Task: estimate the PBE result for Mg2SnGeO6 (space group R3) (remark: doubtful).
Answer: orientationally averaged effective hole mass (harmonic average) 2.087 m_e

Q: What does PBEsol give for ZnCdO₂ (space group No. 8) (Cm-ordered, unlike-pair fraction 44%)?
A: The calculated energy band gap is 0.00 eV.

Q: What does HSE06@PBE give for NbTaLiKO₆ (space group No. 146)?
A: The calculated lowest direct bandgap is 4.690 eV.

Task: estimate the PBE+D3(BJ) result for Ag3CuIn8 (space group C222) (remark: doubtful: it includes the strain energy of another functional's geometry).
Answer: E_f -0.02 eV atom⁻¹